Compound  Space group  Method  Result
AlCr₃Se₈Zn₂  R-3m  r2SCAN  per-atom electron population of the occupied Zn(3d) states 10; centroid of the occupied Zn 3d PDOS (E_VBM = 0) -6.89 eV; per-atom electron population of the occupied Al(3p) states 1.7; per-atom electron population of the occupied Cr(3d) states 4.7; centroid of the occupied Cr 3d PDOS (E_VBM = 0) -2.09 eV; per-atom electron population of the occupied Se(4p) states 4.8
NiRuSb₆  C2/m  r2SCAN  per-atom electron population of the occupied Sb(5p) states 3.2; antimony 5p band centre (filled states only, Fermi level at zero) -3.03 eV
AgSnTm  P-62m  r2SCAN  per-atom electron population of the occupied Tm(5d) states 2.1; thulium 5d band centre (filled states only, Fermi level at zero) -2.50 eV; per-atom electron population of the occupied Ag(4d) states 9.8; silver 4d band centre (filled states only, Fermi level at zero) -5.34 eV; per-atom electron population of the occupied Sn(5s) states 1.4; tin 5s band centre (filled states only, Fermi level at zero) -8.07 eV
Nb2Pd8Ga  Immm  r2SCAN  per-atom electron population of the occupied Ga(4p) states 2.3; gallium 4p band centre (filled states only, Fermi level at zero) -3.62 eV
La2RhAu3Al4  P-4m2  r2SCAN  per-atom electron population of the occupied Au(5d) states 9.5; gold 5d band centre (filled states only, Fermi level at zero) -5.54 eV; per-atom electron population of the occupied Al(3p) states 2.2; aluminum 3p band centre (filled states only, Fermi level at zero) -2.98 eV
C₃Hf₄S  P6₃/mmc  r2SCAN  per-atom electron population of the occupied Hf(5d) states 2.9; per-atom electron population of the occupied C(2p) states 3.4; carbon 2p band centre (filled states only, Fermi level at zero) -3.85 eV; per-atom electron population of the occupied S(3p) states 4.6; sulfur 3p band centre (filled states only, Fermi level at zero) -5.75 eV
Br₂PS₄Tl₅  Amm2  r2SCAN+rVV10  per-atom electron population of the occupied Br(4p) states 5.3; centroid of the occupied Br 4p PDOS (E_VBM = 0) -2.23 eV
Bi₂Mg₆Sn  Immm  r2SCAN+rVV10  per-atom electron population of the occupied Sn(5s) states 1.7; tin 5s band centre (filled states only, Fermi level at zero) -8.44 eV; per-atom electron population of the occupied Sn(5p) states 4.5; tin 5p band centre (filled states only, Fermi level at zero) -3.08 eV; per-atom electron population of the occupied Bi(6s) states 1.9; bismuth 6s band centre (filled states only, Fermi level at zero) -12.05 eV